Computed values

With r2SCAN+rVV10, we obtain for a tin adatom on magnesium (0001) a nearest-neighbour distance to Mg at the saddle point for the most facile hop of 2.85 Å, a Δz from the clean surface's topmost atom, at the saddle point of the hop with the lowest activation energy of 2.09 Å and a size of the adatom's Hirshfeld spin moment at the activated state of the easiest hop of 0.00 μB.